Calculated properties

- CMo₂ (Pbcn, no. 60), Os diffusion by exchange with a vacancy, on the Mo site, paired with a V_Mo, axes a < c < b, rich limits from the pure elements or spontaneous vacancy formation, competing phases ignored: optB86b-vdW on r2SCAN geometries (remark: the same calculation in r2SCAN missed its lab check; diffusion in real samples may be far faster) Q with thermal equilibrium vacancies (Mo-rich limit) 5.19 eV, Q with thermal equilibrium vacancies (C-rich limit) 4.91 eV
- NNb₂ (P-31m, no. 162), In diffusion by exchange with a vacancy, Nb sublattice, paired with V_Nb, rich limits at the elemental references or the onset of spontaneous vacancy formation, other compounds not considered: RPBE on r2SCAN geometries (remark: the same calculation in r2SCAN missed its lab check; diffusion in real samples may be far faster) Q with thermal equilibrium vacancies (Nb-rich limit) 5.50 eV, Q with thermal equilibrium vacancies (N-rich limit) 4.28 eV
- CW₂ (P-31m, no. 162), Zr diffusion by exchange with a vacancy, W sublattice, paired with V_W, rich limits at the elemental references or the onset of spontaneous vacancy formation, other compounds not considered: PBEsol on r2SCAN geometries (remark: the same calculation in r2SCAN missed its lab check; diffusion in real samples may be far faster) Q with thermal equilibrium vacancies (W-rich limit) 5.01 eV, Q with thermal equilibrium vacancies (C-rich limit) 4.90 eV
- NTi (Fm-3m, no. 225), Be diffusion by exchange with a vacancy, N sublattice, paired with V_N, rich limits at the elemental references or the onset of spontaneous vacancy formation, other compounds not considered: DFT-r2SCAN (remark: this method missed its lab check; diffusion in real samples may be far faster) Q with thermal equilibrium vacancies (Ti-rich limit) 2.38 eV, Q with thermal equilibrium vacancies (N-rich limit) 4.60 eV
- AlOs (Pm-3m, no. 221), Ir diffusion by exchange with a vacancy, Al sublattice, paired with V_Al, rich limits at the elemental references or the onset of spontaneous vacancy formation, other compounds not considered: DFT-r2SCAN (remark: this method missed its lab check; an upper bound; diffusion in real samples may be far faster) Q with thermal equilibrium vacancies (Os-rich limit) 5.95 eV, Q with thermal equilibrium vacancies (Al-rich limit) 6.83 eV
- NbSi₂ (P6₂22, no. 180), Ag diffusion by exchange with a vacancy, Si sublattice, paired with V_Si, rich limits at the elemental references or the onset of spontaneous vacancy formation, other compounds not considered: PBEsol on r2SCAN geometries (remark: the same calculation in r2SCAN missed its lab check; diffusion in real samples may be far faster) Q with thermal equilibrium vacancies (Nb-rich limit) 2.52 eV, Q with thermal equilibrium vacancies (Si-rich limit) 3.51 eV
- Al₂Au (Fm-3m, no. 225), Ge diffusion by exchange with a vacancy, Al sublattice, paired with V_Al, rich limits at the elemental references or the onset of spontaneous vacancy formation, other compounds not considered: RPBE on r2SCAN geometries (remark: the same calculation in r2SCAN missed its lab check; diffusion in real samples may be far faster) Q with thermal equilibrium vacancies (Au-rich limit) 1.47 eV, Q with thermal equilibrium vacancies (Al-rich limit) 2.09 eV
- RuTi (Pm-3m, no. 221), Sb diffusion by exchange with a vacancy, Ti sublattice, paired with V_Ti, rich limits at the elemental references or the onset of spontaneous vacancy formation, other compounds not considered: DFT-r2SCAN (remark: this method missed its lab check; diffusion in real samples may be far faster) Q with thermal equilibrium vacancies (Ru-rich limit) 4.63 eV, Q with thermal equilibrium vacancies (Ti-rich limit) 6.32 eV
- Al₃Ni₂ (P-3m1, no. 164), Sn diffusion by exchange with a vacancy, Al sublattice, paired with V_Al, rich limits at the elemental references or the onset of spontaneous vacancy formation, other compounds not considered: PBEsol on r2SCAN geometries (remark: the same calculation in r2SCAN missed its lab check; an upper bound; diffusion in real samples may be far faster) Q with thermal equilibrium vacancies (Ni-rich limit) 2.62 eV, Q with thermal equilibrium vacancies (Al-rich limit) 3.66 eV
- CNTi₂ (I4₁/amd, no. 141), Ga diffusion by exchange with a vacancy, ordered compound, not a random alloy, X_Ti–V_Ti pair (X = migrating atom): DFT-r2SCAN (remark: this method missed its lab check; diffusion in real samples may be far faster) equilibrium-vacancy diffusion activation energy with μ_Ti set to bulk Ti 9.67 eV
- Mo₃Si (Pm-3n, no. 223), Hf diffusion by exchange with a vacancy, Mo sublattice, paired with V_Mo, rich limits at the elemental references or the onset of spontaneous vacancy formation, other compounds not considered: RPBE on r2SCAN geometries (remark: the same calculation in r2SCAN missed its lab check; diffusion in real samples may be far faster) Q with thermal equilibrium vacancies (Mo-rich limit) 4.89 eV, Q with thermal equilibrium vacancies (Si-rich limit) 4.48 eV
- Al (Fm-3m, no. 225), Cd diffusion by exchange with a vacancy, replacing aluminum, with an aluminum-site vacancy as its partner: PBEsol on r2SCAN geometries (remark: the same calculation in r2SCAN missed its lab check on differences between solutes) diffusion activation energy at the equilibrium vacancy concentration 1.22 eV, diffusion activation energy at constant vacancy concentration 0.52 eV